Calculated properties

Cu migration along the Σ9 (221)[1-10] symmetrical tilt grain boundary in fcc Al
functional: PBEsol
remark: the same calculation in r2SCAN missed its lab check
migration barrier of the pair of substitutional Cu and a vacancy on Al sites (along [1-10]): 0.57 eV
migration barrier of the pair of substitutional Cu and a vacancy on Al sites (along [11-4]): 1.03 eV
migration barrier of the Cu interstitial or interstitialcy (along [1-10]): 0.49 eV
migration barrier of the Cu interstitial or interstitialcy (along [11-4]): 0.99 eV